Computed values

Within r2SCAN, the (221) facet of OsMo₂B₂ (Pnnm, no. 58) is found to have an E_ads(O) from r2SCAN of -1.13 eV, an E_ads(N) from r2SCAN of -1.33 eV and a r2SCAN-calculated ΔΔE_ads(N − O) of -0.204 eV.
Within r2SCAN, the (101) facet of PtMn (P4/mmm, no. 123) is found to have an E_ads(O) from r2SCAN of 0.25 eV, an E_ads(N) from r2SCAN of 0.41 eV and a r2SCAN-calculated ΔΔE_ads(N − O) of 0.157 eV.
The (010) facet of NiY₃ (Pnma, no. 62) was studied in r2SCAN, where its E_ads(O) from r2SCAN equals -3.719 eV.
The (10-10) surface of WC-type NbN (P-6m2) (slab: large) was studied in r2SCAN, where its E_ads(O) from r2SCAN equals -2.011 eV.
The (100) facet of CoFe₃ (P4/mmm, no. 123) was studied in r2SCAN, where its E_ads(O) from r2SCAN equals -1.137 eV.
Within r2SCAN, the (101) facet of L10 PtFe (P4/mmm, no. 123) (slab: large) is found to have an E_ads(O) from r2SCAN of -0.213 eV.
Within r2SCAN, the (110) surface of CsFe2S3 (Cmcm) (slab: large) is found to have an E_ads(O) from r2SCAN of 1.907 eV.
The (0001) facet of GaTaHfC (P3̄m1, no. 164) was studied in r2SCAN, where its E_ads(O) from r2SCAN equals -3.834 eV.
The (113) facet of Ir₈Fe₃ (C2/m, no. 12) was studied in r2SCAN, where its E_ads(O) from r2SCAN equals 0.14 eV, its E_ads(N) from r2SCAN equals -0.61 eV and its r2SCAN-calculated ΔΔE_ads(N − O) equals -0.751 eV.
The (010) surface of AgAuTe4 (P2/c) was studied in r2SCAN, where its E_ads(O) from r2SCAN equals 2.069 eV, its E_ads of OOH (r2SCAN) equals 4.58 eV and its ΔE(O*) − ΔE(OOH*) computed with r2SCAN equals -2.51 eV.
Within r2SCAN, the (110) facet of GaFe₈ (I4/mmm, no. 139) is found to have an E_ads(O) from r2SCAN of -1.239 eV.
The (101̄2) facet of Ti₃GeN₂ (P6₃/mmc, no. 194) (slab: large) was studied in r2SCAN, where its E_ads(O) from r2SCAN equals -3.307 eV.
Within r2SCAN, the (0001) surface of hexagonal MnNiGa (P63/mmc) (slab: large) is found to have an E_ads(O) from r2SCAN of -0.753 eV.
Within r2SCAN, the (110) facet of Ni₂₀Mn₃P₆ (Fm3̄m, no. 225) (slab: large) is found to have an E_ads(O) from r2SCAN of -0.95 eV.
Within r2SCAN, the (116) facet of Pt₇MgSi₂ (I4/mmm, no. 139) is found to have an E_ads(O) from r2SCAN of 0.49 eV, an E_ads of OH (r2SCAN) of -0.33 eV and a ΔE(O*) − ΔE(OH*) computed with r2SCAN of 0.82 eV.
The (001) facet of MoTiB₂ (Amm2, no. 38) was studied in r2SCAN, where its E_ads(O) from r2SCAN equals -2.24 eV, its E_ads(C) from r2SCAN equals -0.47 eV and its r2SCAN-calculated ΔΔE_ads(C − O) equals 1.773 eV.
The (0001) surface of Pt2Se3 (R-3m) was studied in r2SCAN, where its E_ads(O) from r2SCAN equals 2.519 eV, its E_ads of OOH (r2SCAN) equals 5.16 eV and its ΔE(O*) − ΔE(OOH*) computed with r2SCAN equals -2.64 eV.
The (101̄0) facet of Ti₃ZnN₂ (P6₃/mmc, no. 194) was studied in r2SCAN, where its E_ads(O) from r2SCAN equals -2.58 eV.
Within r2SCAN, breithauptite (NiSb) (P6₃/mmc, no. 194) is found to have an E_ads(O) from r2SCAN of 1.23 eV, an E_ads(C) from r2SCAN of 3.69 eV and a r2SCAN-calculated ΔΔE_ads(C − O) of 2.46 eV.
Within r2SCAN, the (100) facet of Sn₃NiSr (I4mm, no. 107) is found to have an E_ads(O) from r2SCAN of -0.81 eV, an E_ads(C) from r2SCAN of 3.39 eV and a r2SCAN-calculated ΔΔE_ads(C − O) of 4.20 eV.
Within r2SCAN, the (100) surface of MnCo3 (Pmmn) is found to have an E_ads(O) from r2SCAN of -0.61 eV.
The (001) facet of La₃B₂N₄ (Immm, no. 71) (slab: large) was studied in r2SCAN, where its E_ads(O) from r2SCAN equals -1.508 eV.
Within r2SCAN, the (0001) surface of Ru2Pt (P63/mmc) (slab: large) is found to have an E_ads(O) from r2SCAN of -0.81 eV, an E_ads of CO (r2SCAN) of -2.08 eV and a ΔE(O*) − ΔE(CO*) computed with r2SCAN of 1.265 eV.
Within r2SCAN, Hf2Ta2C3 (C2/m) (remark: −3.52 eV on another face) is found to have an E_ads(O) from r2SCAN of -2.403 eV.
Within r2SCAN, the (201) facet of Ir₇Fe₅ (Cmmm, no. 65) is found to have an E_ads(O) from r2SCAN of -0.26 eV, an E_ads(N) from r2SCAN of -0.48 eV and a r2SCAN-calculated ΔΔE_ads(N − O) of -0.221 eV.
The (001) facet of Ti₄YN₅ (I4/m, no. 87) was studied in r2SCAN, where its E_ads(O) from r2SCAN equals -1.072 eV.
Within r2SCAN, the (110) facet of PdFe₃ (Fm3̄m, no. 225) is found to have an E_ads(O) from r2SCAN of -1.109 eV.
Within r2SCAN, the (110) facet of Ru₂TaY (Fm3̄m, no. 225) is found to have an E_ads(O) from r2SCAN of -2.314 eV.
Within r2SCAN, the (001) facet of TlPd₉Mn₂ (P4/mmm, no. 123) is found to have an E_ads(O) from r2SCAN of 1.15 eV, an E_ads of CO (r2SCAN) of -1.88 eV and a ΔE(O*) − ΔE(CO*) computed with r2SCAN of 3.032 eV.
Within r2SCAN, the (100) facet of Fe₇Ge₃ (C2/m, no. 12) is found to have an E_ads(O) from r2SCAN of -0.253 eV.
The (210) surface of WFeB (Pnma) was studied in r2SCAN, where its E_ads(O) from r2SCAN equals -1.25 eV.
Within r2SCAN, the (111) surface of FeB (Cmcm) (slab: large) is found to have an E_ads(O) from r2SCAN of -0.74 eV.